First-principles data

GGA-PBEsol gives Zr3Pd4As4 [I-42m] a hole mass (harmonic mean over directions) of 0.361 m_e.
rVV10 predicts that a sheet of As2O3 [C2] (2 layers) has a hole mass (harmonic mean over directions) of 1.325 m_e.
r²SCAN+rVV10 gives MgGeO3 [P21/m] a hole mass (harmonic mean over directions) of 3.114 m_e.
r²SCAN predicts that Cd3ZnTe4 [Cm] has a hole mass (harmonic mean over directions) of 0.282 m_e.
GGA-PBEsol gives Cs2Li3At5 [C2/m] a hole mass (harmonic mean over directions) of 0.731 m_e.
GGA-PBEsol gives Mg2AgGaSe4 [I-42m] a hole mass (harmonic mean over directions) of 0.408 m_e, a highest zone-centre vibration of the computed cell of 281.7 cm⁻¹ and a median energy of the optical transitions of 5.212 eV.
GGA-PBEsol gives Y2NiZnO6 [R-3] (remark: doubtful) a hole mass (harmonic mean over directions) of 2.636 m_e.
HSE gives Ba6PtS5 [C2/m] (remark: doubtful) a hole mass (harmonic mean over directions) of 1.443 m_e.
r²SCAN+D3(BJ) gives NpO2F2 [R-3m] (remark: doubtful) a hole mass (harmonic mean over directions) of 9.025 m_e.
r²SCAN gives CsLiCdO2 [C2/m] (remark: doubtful) a hole mass (harmonic mean over directions) of 2.300 m_e.
GGA-PBEsol predicts that Mg2Zn8Se2Te5S3 [Pm] has a hole mass (harmonic mean over directions) of 0.281 m_e and an energy of mixing from MgZn4SeTe4 and MgZn4SeS4 in the R3m structure of 14.79 meV/atom.
rev-vdW-DF2 predicts that an atomically thin sheet of SnGeS2Se2 [Cm] (thickness of 2 layers) (remark: doubtful: the gap is so narrow that the bands may be inverted) has a hole mass (harmonic mean over directions) of 0.525 m_e.
GGA-PBEsol predicts that Ag4Cd2SnGeS8 [Pm] has a hole mass (harmonic mean over directions) of 0.230 m_e and an energy of mixing from Ag2CdGeS4 and Ag2CdSnS4 in the Pmn21 structure of 1.974 meV/atom.
LDA gives K2TlPO4 [Imm2] (remark: doubtful) a hole mass (harmonic mean over directions) of 1.454 m_e.
PBEsol+D3(BJ) predicts that ε-InSe has a hole mass (harmonic mean over directions) of 0.108 m_e. Measurements on InSe (γ, R3m) find a hole mass of 0.17 m_e (along c, photoluminescence).
LDA+SOC predicts that an atomically thin sheet of TeAsCl [P3m1] (1-layer) has a hole mass (harmonic mean over directions) of 0.887 m_e.
r²SCAN gives Ag2CuPS4 [Aem2] a hole mass (harmonic mean over directions) of 0.958 m_e.
GGA-PBEsol gives Cs2NaLiTeSe [I2_12_12_1] a hole mass (harmonic mean over directions) of 0.888 m_e, a shear modulus (Hill average) of 8.88 GPa, a Young's modulus (Hill average) of 22.85 GPa, a highest zone-centre vibration of the computed cell of 272.2 cm⁻¹, an energy of mixing from Cs2NaLiTe2 and Cs2NaLiSe2 in the P-4m2 structure of 10.45 meV/atom and a Poisson's ratio (Hill average) of 0.286.
r²SCAN gives Ga2Al3Sb2P3 [Cm] a hole mass (harmonic mean over directions) of 0.309 m_e and an energy of mixing from Ga2Al3Sb5 and Ga2Al3P5 in the Cm structure of 33.98 meV/atom.
r²SCAN gives MgZn2Hg2S3Se2 [C2] a hole mass (harmonic mean over directions) of 0.322 m_e and an energy of mixing from MgZn4S3Se2 and MgHg4S3Se2 in the I-4m2 structure of 3.020 meV/atom.
GGA-PBEsol gives MgZnPb4Sn2Se4S4 [Pm] (remark: doubtful: the gap is so narrow that the bands may be inverted) a hole mass (harmonic mean over directions) of 0.180 m_e.
GGA-PBEsol gives SrGaAlS4 [P4/nbm] a hole mass (harmonic mean over directions) of 0.871 m_e, a shear modulus (Hill average) of 23.83 GPa, a Young's modulus (Hill average) of 59.31 GPa, an elastic constant C11 of 64.01 GPa and an elastic constant C12 of 20.63 GPa.
GGA-PBEsol predicts that Pd2OCl2 [I4_1/amd] has a hole mass (harmonic mean over directions) of 1.618 m_e.
rVV10 predicts that an atomically thin sheet of Sn2S3Se [P-1] (thickness of 2 layers) (remark: doubtful) has a hole mass (harmonic mean over directions) of 0.540 m_e.
r²SCAN gives Cs2CuAuCl2Br4 [I4/mmm] a hole mass (harmonic mean over directions) of 0.294 m_e.
BEEF-vdW predicts that Ag3ScAl2O6 [C2/m] (remark: doubtful) has a hole mass (harmonic mean over directions) of 2.395 m_e.
r²SCAN+rVV10 gives NaMgCuF6 [P312] (remark: doubtful) a hole mass (harmonic mean over directions) of 6.291 m_e.
rVV10 gives SbSeCl [R-3m] a hole mass (harmonic mean over directions) of 0.492 m_e.
LDA predicts that Ga3SeS2 [Cm] has a hole mass (harmonic mean over directions) of 0.336 m_e.
PBEsol+D3 gives AsSCl [P3m1] a hole mass (harmonic mean over directions) of 0.883 m_e, a shear modulus (Hill average) of 22.86 GPa, a Young's modulus (Hill average) of 57.53 GPa, an elastic constant C11 of 104.2 GPa, an elastic constant C12 of 33.22 GPa and an elastic constant C13 of 19.08 GPa.
r²SCAN gives NaLi2Ca6N3Te3 [C2/m] a hole mass (harmonic mean over directions) of 0.429 m_e and an energy of mixing from LiCa2NTe and NaCa2NTe in the P4/mmm structure of -0.631 meV/atom.
r²SCAN predicts that Ca4GeTe3Se2 [P1] has a hole mass (harmonic mean over directions) of 0.665 m_e and an energy of mixing from Ca4GeSe5 and Ca4GeTe5 in the I4 structure of 22.90 meV/atom.